(La, Al) co-substituted perovskite CaTiO3 (4 La on Ca sites and 4 Al on Ti sites per 8 formula units), P1, one SQS, σ_ij = 0, pseudocubic frame with a ≤ b ≤ c / DFT (LDA) (remark: the same calculation in r2SCAN+rVV10 missed its lab check; the perovskite cell's tilts and polarity may come from its cation order) / soft-mode frequency along a: 155 cm-1 / soft-mode frequency along b: 146 cm-1 / soft-mode frequency along c: 141 cm-1 / soft-mode share of the ionic permittivity along a: 0.17 / soft-mode share of the ionic permittivity along b: 0.16 / soft-mode share of the ionic permittivity along c: 0.12
single Pd adatom on clean Si(100)-p(2×2) with buckled dimers / transition-state theory on HSE06//r2SCAN+rVV10 with r2SCAN+rVV10's prefactor (remark: the same calculation in r2SCAN+rVV10 missed its lab check on barriers) / rate per path of hopping in the second easiest direction (25 °C): 22000 s⁻¹ / rate per path of hopping in the second easiest direction (100 °C): 840000 s⁻¹ / rate per path of hopping in the second easiest direction (250 °C): 5.4e+07 s⁻¹ / rate per path of hopping in the second easiest direction (400 °C): 5.4e+08 s⁻¹